## patrónite (VS4)
r2SCAN+rVV10 results
shear modulus μ: 11 GPa
Young modulus: 29 GPa